DFT results

Ti$_{2}$Ta$_{2}$Ru$_{3}$Cu (space group R3m, No. 160) by vdW-DF2 (remark: doubtful: it includes the strain energy of another functional's geometry) => energy of formation -0.33 eV per atom
CuGe$_{2}$P$_{3}$ (space group Cc, No. 9), neutral phosphorus vacancy (site 1 of 3), 36-atom cell by HSE06 => calculated widest gap near the Fermi level 0.234 eV, calculated gap between filled and empty levels 0.000 eV [experiment: undoped CuGe2P3 (phase not stated): band gap 0.9 eV (298 K)]
ThPtIn (space group P$\bar{6}$2m, No. 189), neutral thorium antisite on the indium site, 27-atom cell, from the pure elements by r2SCAN => defect formation energy 1.57 eV
Co$_{2}$Ni$_{3}$ (space group R$\bar{3}$m, No. 166) by PBEsol => volume 10.4 Å³ per atom
monoclinic TlAsSe3 (space group No. 4) by HISS => calculated band gap 1.48 eV
L12 YTl$_{3}$ by PBEsol => density of states within about 0.2 eV of the Fermi level 0.457 states/eV per atom, mean Fermi velocity 7.188 10⁵ m/s
V$_{7}$W$_{2}$Mo$_{2}$ (001) surface (space group C2/m, No. 12), 11.4 Å film by r2SCAN => mean distance to the nearest neighbour 2.491 Å, distance between the film's outermost nuclei 10.25 Å, shortest distance between two atoms 2.298 Å
Mo$_{2}$CoNi$_{2}$Si$_{4}$ (10$\bar{1}$0) surface (space group P$\bar{3}$m1, No. 164), 6.5 Å film by PBEsol => work function 4.80 eV
Co$_{5}$Pd (space group P4/mmm, No. 123), copper atom occupying a cobalt lattice site (site 3 of 3), 20% Cu by r2SCAN => density of states within about 0.4 eV of the Fermi level 0.753 states/eV per atom, spin polarisation near the Fermi level -63.21 %, net spin moment of the cell 7.54 μB, largest spin moment on one atom 1.931 μB
lautite (CuAsS), lead atom occupying an arsenic lattice site, 1 in 16 by HSE12s => density of states within about 0.4 eV of the Fermi level 0.116 states/eV per atom
YCuHf$_{2}$N$_{4}$ (space group Cmcm, No. 63) by PBEsol => energy of formation -1.45 eV per atom
YSc$_{2}$Ni$_{3}$ (110) surface (space group P4/mmm, No. 123), 6.8 Å film by PBEsol => work function 3.47 eV
Ti$_{4}$TaRu$_{3}$Cu$_{2}$ (space group Cm, No. 8), neutral copper antisite on the ruthenium site (site 1 of 3), 30-atom cell by HSE06 => density of states within about 0.4 eV of the Fermi level 0.465 states/eV per atom
double perovskite NaLa$_{2}$RuO$_{6}$, magnesium atom occupying a sodium lattice site, 1 in 4 by HISS (remark: not the ground state) => calculated gap between filled and empty levels 2.319 eV, net spin moment of the cell 11 μB, largest spin moment on one atom 1.911 μB
Ga$_{3}$AlPAs$_{3}$ (11$\bar{2}$0) surface (space group P3m1, No. 156), 9.9 Å film by HISS+SOC => electron affinity 3.69 eV
Ca$_{3}$Pt$_{8}$In (space group R3m, No. 160), tin atom occupying an indium lattice site, 1 in 4 by r2SCAN => substitution energy 0.59 eV
AuNi$_{3}$Sn$_{3}$ (010) surface (space group Cm, No. 8), 6.0 Å film by PET-OMat-S (machine-learned potential) => surface energy 1.07 J/m²
6R-tantalum(IV) sulfide, tellurium atom occupying a sulfur lattice site (site 1 of 4), 1 in 16 by r²SCAN+rVV10 (remark: doubtful: the cells may differ in a second way, such as a distortion that only some of them made, so their differences needn't come from the stated change) => density of states within about 0.4 eV of the Fermi level 0.482 states/eV per atom
Ir$_{2}$O$_{2}$F$_{3}$, thin (001)-oriented layer, about 11 Å thick (on the ordered crystal's own axes), with Cl for the outermost F by PBEsol => work function 6.23 eV
TaMoN (space group P4/nmm, No. 129), indium atom occupying a molybdenum lattice site, 1 in 8 by PBEsol => substitution energy 2.60 eV
UPb2 (space group Cmmm) by r2SCAN (remark: doubtful: it includes the strain energy of another functional's geometry) => energy of formation -0.09 eV per atom
Mn$_{2}$FePd$_{3}$Ni$_{6}$ (space group Amm2, No. 38), neutral manganese antisite on the palladium site (next to 2 Fe, 2 Mn, 6 Ni and 2 Pd), 24-atom cell by PBEsol => density of states within about 0.4 eV of the Fermi level 0.933 states/eV per atom, spin polarisation near the Fermi level -8.27 %, net spin moment of the cell 32.18 μB, largest spin moment on one atom 3.474 μB
In$_{2}$GaNSb$_{2}$ (11$\bar{2}$0) surface (space group P3m1, No. 156), 4.1 Å film by sX-LDA => calculated smallest direct gap 1.750 eV
TaW2Mo2 (space group R-3m), (0001) surface, 9.1 Å film by HSE03 => calculated band gap 0.00 eV
PbCdSn$_{2}$S$_{4}$ (space group Pm, No. 6), free-standing 2D crystal, 2 layers by r²SCAN+rVV10 (remark: doubtful) => electron affinity 2.94 eV
K$_{3}$NaCu$_{2}$P$_{2}$ (space group Pm, No. 6), barium atom occupying a potassium lattice site (site 2 of 3), 1 in 12 by r2SCAN => lattice constant a 5.890 Å, lattice constant b 5.500 Å, lattice constant c 6.288 Å, mean distance from the doped site to its 15 nearest neighbours 3.548 Å, change in volume per atom 0.115 %
TiNi3Al4 (space group I4/mmm), (100) surface, 5.8 Å film by HSEsol (remark: doubtful: it includes the strain energy of another functional's geometry) => surface energy 1.97 J/m²
KNaMg$_{2}$P$_{2}$ (space group P4mm, No. 99) by HISS => calculated widest gap near the Fermi level 2.576 eV, calculated gap between filled and empty levels 2.576 eV
LuCr4Al8 (space group I4/mmm), neutral H interstitial, 26-atom cell by PBEsol => largest shift of a host atom 0.075 Å
Ir$_{2}$ZnGa (110) surface (space group P4/mmm, No. 123), 6.4 Å film by HSE06 => work function 4.90 eV
CaLaPdCu (space group Pm, No. 6) by r²SCAN+SOC => volume 24.5 Å³ per atom
LaZrNbN3 (space group P21/m), (010) surface, 9.9 Å film by WC (remark: doubtful: it includes the strain energy of another functional's geometry) => surface energy 2.17 J/m²